Simulation summary

r²SCAN+rVV10 gives Ti2Mo2Se5Te3 (P3m1) (+3% biaxial strain in the (0001) plane) a softest optical mode frequency at q = 0 (negative if unstable) of 13.43 1/cm.
PET-OMat-S (machine-learned potential) predicts that Ti3MoRh2 (P4/mmm) has a softest optical mode frequency at q = 0 (negative if unstable) of 88.94 1/cm.
rev-vdW-DF2 gives O (Cmcm) a softest optical mode frequency at q = 0 (negative if unstable) of 99.25 1/cm.
EAM (force field) gives Fe2Pt (Cmmm) (on the lattice of Fe2Co) a softest optical mode frequency at q = 0 (negative if unstable) of 77.09 1/cm.
HSE06 gives the Sr-Mg-In-Zn compound SrMgIn₂Zn₂ (#164) a softest optical mode frequency at q = 0 (negative if unstable) of 33.18 1/cm.
r2SCAN predicts that the magnesium mercury zinc selenide MgHg₂Zn₂Se₅ (#119) has a softest optical mode frequency at q = 0 (negative if unstable) of 20.84 1/cm.
optPBE-vdW gives Ga₂SeTe₂ (#166) a softest optical mode frequency at q = 0 (negative if unstable) of -95.22 1/cm.
PBEsol gives the V-W-Cu compound VWCu₂ (#65) a softest optical mode frequency at q = 0 (negative if unstable) of 57.84 1/cm, a dimensionless electron–phonon coupling λel-ph of 0.838 and a conduction-electron mean free path at 300 K of 3.065 nm.
r2SCAN predicts that the cesium actinium oxide CsAcO₂ (#194) has a softest optical mode frequency at q = 0 (negative if unstable) of 25.05 1/cm, a mean clamped-ion dielectric constant of 3.704 and a directionally averaged long-wavelength refractive index of 1.925.
HSE06 predicts that the vanadium tantalum germanide VTaGe₄ (#12) (at 10 GPa) has a softest optical mode frequency at q = 0 (negative if unstable) of 148.9 1/cm.
r2SCAN gives Cu2ZnI4 (I-42m) (+2% uniaxial strain along [100]) a softest optical mode frequency at q = 0 (negative if unstable) of 49.81 1/cm, a mean clamped-ion dielectric constant of 4.983 and a directionally averaged long-wavelength refractive index of 2.232.
PET-OMAD-S (machine-learned potential) predicts that Sn₂Si₃C₄Ge (#160) has a softest optical mode frequency at q = 0 (negative if unstable) of 65.66 1/cm.
HSE06 gives the iron indium fluoride FeInF₆ (#148) (remark: not the ground state) a softest optical mode frequency at q = 0 (negative if unstable) of 76.27 1/cm.
r2SCAN predicts that CdSiF₆ (#148) has a softest optical mode frequency at q = 0 (negative if unstable) of 122.7 1/cm.
SevenNet-0 (machine-learned potential) gives the Sr-Mg-Au-Al compound SrMgAu₂Al₂ (#164) a softest optical mode frequency at q = 0 (negative if unstable) of 43.60 1/cm.
r2SCAN gives ordered Sn₁.₅Si₁.₅Pb (#38) (at 1 GPa) a softest optical mode frequency at q = 0 (negative if unstable) of 20.49 1/cm.